With r²SCAN+rVV10, we obtain for the etch step (*O)2SiF2 + H2O(g) + H2O(g) → (*O)SiF2(OH) + *OH + H2O(g) (H2O breaking the Si-O back bond, with a second H2O as the proton's relay; once the site has reacted with 1 HF) on amorphous SiO2 with a surface OH density of 4.1 nm⁻² (at the silicon atom that originally has 1.57 and 1.58 Å Si-F bonds and 1.60 and 1.61 Å Si-O bonds, losing the 1.61 Å bond, 1.45 nm² per cell) (remark: one patch of a glass that a learned potential made; one site of one small amorphous model; the surface is metastable, as it has a lower form; charges from the smooth valence density) a QTAIM charge of the reacting Si atom in the transition state of 3.28 e.

Calculations on the etch step (*N)2(*NH)SiCl + H2O(g) → (*N)2SiCl(OH)···*NH2 (H2O adding across the Si-N back bond (to *NH)) on β-phase Si3N4 (0001) surface functionalized with NH2 at 6.0 groups/nm² and NH at 6.0 groups/nm² (A_cell = 1.50 nm²) with r²SCAN+rVV10 (remark: charges from the smooth valence density) yield a QTAIM charge of the reacting Si atom in the transition state of 3.03 e, a QTAIM charge of the reacting N atom in the transition state of -1.95 e, a QTAIM charge of the reacting O atom in the transition state of -1.43 e and a QTAIM charge of the reacting H atom in the transition state of 0.58 e.

With r²SCAN+rVV10, we obtain for the etch step (*C)3SiH + CH3(g) → (*C)3Si• + CH4(g) (CH3• taking H) on (0001) face of 4H-SiC with one hydrogen atom bonded to every surface silicon atom (A_cell = 0.98 nm²) (remark: on the hexagonally stacked one of this polytype's two terraces; charges from the smooth valence density) a QTAIM charge of the reacting Si atom in the transition state of 2.55 e, a QTAIM charge of the reacting H atom in the transition state of -0.45 e and a QTAIM charge of the reacting C atom in the transition state of -0.14 e.

Calculations on the reaction O-H* + SiMe(NMe2)3 → O-SiMe(NMe2)2* + HNMe2 (SiMe(NMe2)3 = tris(dimethylamino)(methyl)silane) on amorphous Al2O3 with 7.2 OH per nm² (1.11 nm² cell) with r²SCAN+rVV10 (remark: one patch of a glass that a learned potential made; the slab has a lower form) yield a q_Bader of the reacting Si atom at the transition state of 3.08 e and a q_Bader of the reacting N atom at the transition state of -1.41 e.

With r²SCAN+rVV10, we obtain for the reaction SiH2(NEt2)2 → SiH2(NEt2)* + NEt2* (SiH2(NEt2)2 = bis(diethylamino)silane) at a full inhibitor layer of (dimethylamino)trimethylsilane (bound by SiMe3(NMe2) → SiC5H14N* + ½ H2; 2.0 per nm²) on bare W(110) (1.48 nm² cell) (remark: other bonds change too; the inhibitors move aside, over an unknown barrier) a q_Bader of the reacting Si atom at the transition state of 1.43 e and a q_Bader of the reacting N atom at the transition state of -1.17 e.